compound, space group, theory, result
TaNiCu, P-6m2, EAM (force field), Hill shear modulus 53.87 GPa; Young's modulus (Voigt–Reuss–Hill average) 143.9 GPa; c11 208.2 GPa; c12 100.4 GPa; c13 98.71 GPa; c33 319.8 GPa
PdNiSn, P-62m, MACE-MPA-0 (machine-learned potential), Hill shear modulus 37.40 GPa; Young's modulus (Voigt–Reuss–Hill average) 103.0 GPa; c11 201.4 GPa; c12 125.7 GPa; c13 124.3 GPa; c33 141.0 GPa
ordered BeGeP1.5Sb0.5, #5, SevenNet-l3i5 (machine-learned potential), Hill shear modulus 35.87 GPa; Young's modulus (Voigt–Reuss–Hill average) 93.24 GPa; isotropic Poisson ratio (VRH) 0.300; vL (polycrystal) 5.566 km s⁻¹; polycrystalline transverse sound velocity 2.976 km s⁻¹; ΘD (elastic) 368.5 K
Mg4TeSeCl4, #12, MACE-MPA-0+D3(BJ) (machine-learned potential), Hill shear modulus 18.50 GPa; Young's modulus (Voigt–Reuss–Hill average) 44.05 GPa; highest Γ-point phonon frequency of the simulation cell 314.9 cm⁻¹; excess enthalpy over a mechanical mixture of P-3m1 Mg2TeCl2 and P-3m1 Mg2SeCl2 19.97 meV per atom; isotropic Poisson ratio (VRH) 0.190